Simulation summary

DFT (PBE) predicts that trigonal Al3PAs2 (P3m1, no. 156) (shear strain of +4.5% between the [11-20] and [0001] directions) has a hole conductivity effective mass (directional harmonic mean) of 0.278 m_e, a strain energy of 5.317 meV atom⁻¹ and a σ_shear of 1.674 GPa.

DFT (PBEsol) predicts that monoclinic ordered W0.625Mo0.375 (P2, no. 3) (at p = 16 GPa) has a density of states N(E) averaged over approximately E_F ± 0.2 eV of 0.498 states/eV per atom.

DFT-LDA gives trigonal hafnium ditelluride (P-3m1, no. 164) (uniaxial strain ε = +2.4% along [0001]) a lowest zone-center optical phonon frequency (negative if imaginary) of 104.1 cm^-1.

PBE+U predicts that rhombohedral Li5FeNi4O10 (R-3m, no. 166) has a lattice parameter along the a axis of 2.919 Å and a unit-cell edge length c of 71.96 Å.

DFT (PBEsol) gives orthorhombic ordered Hf0.25Zr0.25Ti0.5Si (Pmmm, no. 47) a density of states N(E) averaged over approximately E_F ± 0.2 eV of 0.551 states/eV per atom.

DFT (r2SCAN) predicts that orthorhombic scandium niobate (Cmmm, no. 65) has a hole conductivity effective mass (directional harmonic mean) of 2.047 m_e.

DFT (PBE) gives Bi2RuFeO6 (R3) (+2% biaxial strain in the (0001) plane) a magnetic moment per atom of 0.60 μB/atom.

DFT (PBEsol) predicts that a sheet of manganese bromide (+0.5% in-plane biaxial strain) has a maximum site-projected spin moment of 4.304 Bohr magnetons, a strain energy of 0.211 meV atom⁻¹ and an average in-plane stress σ_2D (+ tensile, − compressive) of 0.217 N/m.

r2SCAN+D3(BJ) predicts that Mo3SnS8 (P-6m2) has an enthalpy of formation of -0.77 eV per atom.

DFT (PBE) gives tetragonal Mn2FeNi (P4/mmm, no. 123) (uniaxial strain ε = -2.25% along [110]) a density of states N(E) averaged over approximately E_F ± 0.2 eV of 0.977 states/eV per atom, a spin polarisation in the vicinity of the Fermi level of 31.41 %, a maximum site-projected spin moment of 3.507 Bohr magnetons, a strain energy of 4.581 meV atom⁻¹ and a σ (uniaxial, tension positive) of -5.172 GPa.

DFT (PBEsol) gives tetragonal NbNiSi2 (I-4m2, no. 119) (in the unit cell of NbNiAl2) a density of states N(E) averaged over approximately E_F ± 0.2 eV of 0.579 states/eV per atom, an average Fermi velocity of 3.447 10⁵ m/s and a maximum site-projected spin moment of 0.000 Bohr magnetons.

DFT (PBEsol) gives Cs2Te (P63/mmc) a volume per atom of 46.0 Å3/atom.

PET-OMAD-S (machine-learned potential) predicts that rhombohedral Sc6AlN7 (R-3m, no. 166) has a volume per atom of 10.7 Å3/atom.

DFT (PBEsol) gives rhombohedral ordered Ba0.5Sr0.5ZrO3 (R3m, no. 160) a volume per atom of 14.4 Å3/atom.

DFT (PBEsol) gives trigonal Ge5Si (P3m1, no. 156) (+1.5% equibiaxial strain in (11-20)) a strain energy of 5.100 meV atom⁻¹ and an avg. in-plane stress (+ = tension) of 2.363 GPa.

HSE06@PBE gives SnWO5 (Pm) a calculated band-gap energy of 2.16 eV.